formula & space group & system & method & remark & result \\
\hline
amorphous SiO2 with 4.1 OH/nm² & - & band of the rock of CH3 bonded to C (mixed with the C-C stretch of CH2 bonded to C and Si; wag of CH2 bonded to C and Si; the lower in wavenumber of 2 such; one mode per cell) at the reacting site before the step O-H* + O-Si(nPr)Cl2* → (O)2Si(nPr)Cl* + HCl (earlier: Si(nPr)Cl3 binds at O-H and loses Cl as HCl), computational cell 1.5 nm² in area & r2SCAN+rVV10 & not checked against measurements; one small patch, and a learned potential made the glass & IR intensity per cell with the field normal to the surface 0.6 km/mol \\
aqueous cleavage of the Si-Si bond of SiH(OSiH3)2-SiH3 (a cluster model of silicon's native oxide) by water (helped by NH3) & - & extra explicit waters: 3, etchant: 1 M, mechanism: associative & ωB97M-V/SMD//B3LYP-D4 & this method missed its lab check & ΔG(separated reactants → reactant complex) at 25 °C 33.7 kJ/mol; Gibbs energy of activation for TS1 measured from the separated reactants (Si-O formation and H transfer, 25 °C) 51.6 kJ/mol; free-energy difference at 25 °C (first intermediate, an adduct, minus separated reactants) 30.8 kJ/mol; relative Gibbs energy of TS2 (Si-Si cleavage, 25 °C, separated reactants = 0) 48.7 kJ/mol; Gibbs free energy of the second intermediate (bond cleaved, new group on the central atom) relative to the separated reactants at 25 °C 18.1 kJ/mol; ΔGPC relative to isolated reactants (T = 25 °C) -101.7 kJ/mol \\
bare bixbyite In2O3(111) & - & Cl atom (bonded to Mo) of intact adsorbed MoO2Cl2, coverage 0.56 per nm² & PBEsol ΔSCF on r2SCAN+rVV10 geometries & not checked against measurements; at best metastable, as a reacted form is lower; less sure, as electrons probably drifted into a level that the hole pulls down & Cl 2p3/2 BE shift (reference: Cl attached to Mo in MoO2Cl2 vapor) -2.32 eV \\
gaseous AlCl2Br & - & name: bromodichloroaluminium & G0W0@ωB97X-D3(BJ)//ωB97X-D3(BJ) & not checked against measurements & vertical ionization energy from occupied level 2 (counted from the HOMO, degenerate levels as one) 11.7 eV; vertical ionization energy from occupied level 3 (counted from the HOMO, degenerate levels as one) 12.5 eV; vertical ionization energy from occupied level 4 (counted from the HOMO, degenerate levels as one) 13.1 eV; vertical ionization energy from occupied level 5 (counted from the HOMO, degenerate levels as one) 13.6 eV; vertical ionization energy from occupied level 6 (counted from the HOMO, degenerate levels as one) 14.1 eV; vertical ionization energy from occupied level 7 (counted from the HOMO, degenerate levels as one) 15.8 eV \\
O vacancy near the interface of SiO2 on Si-strained Si0.75Ge0.25(001) & - & 0.9 Å into the Si0.75Ge0.25 from interface 1, total charge 0, reaction: Si-Si + HCl → Si-Cl + H-Si & HSE06 & one path at one site in one model; not checked against measurements & energy of the final state relative to the initial state -1.14 eV \\
gallium nitride GaN & - & Ga-site In complexed with Ga-site Si (InGa–SiGa), charge +1, atom: N with 1 Si at 1.76 Å, 2 Ga at 1.99 to 2.00 Å and 1 In at 2.15 Å, 1.8 Å from the defect & r2SCAN & - & ground-state partial charge on nitrogen from Bader analysis -1.85 e; shift in the QTAIM atomic charge of N from its value in the defect-free crystal -0.24 e \\
hafnium oxide HfO2 & Pca2_1 & Hf-site La complexed with Hf-site Zr (LaHf–ZrHf), charge 0, spin 1/2, about C1 symmetry, nucleus: Zr with 7 O at 1.98 to 2.31 Å, part of the defect, 3.69 Å from the atom with the most spin & r2SCAN on HSE06 geometries & a lower, rearranged state exists; the isotropic part is numerically unsure by about 3 MHz; the electron may be partly the host's own; the isotropic part lacks core polarization; in a test radical the isotropic part was over 25% off the all-electron value & ⁹¹Zr isotropic hyperfine coupling constant 0.02 MHz \\
β-Si3N4 & P6_3/m & Si-site Ge complexed with a Si-on-N antisite (GeSi–SiN), charge +2, spin 1/2, on the N site with 3 Si at a mean 1.74 Å, about Cs symmetry, nucleus: N with 3 Si at 1.72 to 1.74 Å, 3.99 Å from the atom with the most spin, mean of 2 alike & HSE06 & - & isotropic hyperfine parameter A_iso of ¹⁴N 1.71 MHz; ¹⁴N anisotropic hyperfine constant b (A∥ = a + 2b) 0.60 MHz; ¹⁴N nuclear quadrupole coupling constant -2.29 MHz; η_EFG 0.19; N↑ − N↓ in the atom's Voronoi cell 0.009 electrons; s-projected spin magnetization within the atom's PAW sphere 0.001 electrons \\